Computed values

Compound	Space group	System	Theory	Remark	Work function φ [eV]
(100) Ag8Sb surface	I4/mmm	8.7 Å film	DFT (PBEsol)	-	4.32
(110) Mo4Cr surface	I4/m	14.6 Å film	HSE06 hybrid DFT	-	3.91
Pd2Au6Al	-	(100) thin film, about 14 Å thick (on the ordered crystal's own axes)	vdW-DF3-opt2	-	5.28
Pd7SnP2	Fmmm	(110) surface, 7.9 Å film	AM05	-	4.49
plutonium(III) chloride (PuCl3)	P6_3/m	(0001) facet, 8.3 Å film	r2SCAN meta-GGA	doubtful	5.17
(110) Ca5AuZn4 surface	P4/mmm	5.1 Å film	HSE06 hybrid DFT	doubtful	2.88
(11-20) PdNi3GeSi surface	P3m1	7.9 Å film	HSE06 hybrid DFT	-	5.01
Zr4AuAg	P4/mmm	(110) surface, 9.2 Å film	r²SCAN+rVV10+SOC	-	3.88
MoRu2	-	(0001) thin film, about 13 Å thick, with Ni for the outermost Ru	DFT (PBEsol)	-	4.36
La2YSb2	P4/mbm	(101) surface, 7.7 Å film	DFT (PBEsol)	-	3.26
PtSe4	-	Ir substituting for Pt in a sheet, 1 in 4	N12	-	4.77
HfZrS2Te2	-	2D form	SCAN+rVV10	-	5.10
HfSTe	P3m1	sheet, 3 layers	optB86b-vdW	-	4.80
(001) ZrBi surface	P4/nmm	12.5 Å film	DFT (PBEsol)	-	4.48
(100) ZrIrSi surface	Pnma	6.5 Å film	vdW-DF2	-	4.51
(11-20) Sc2Au4ZnGa surface	R-3m	11.5 Å film	DFT (PBEsol)	-	4.28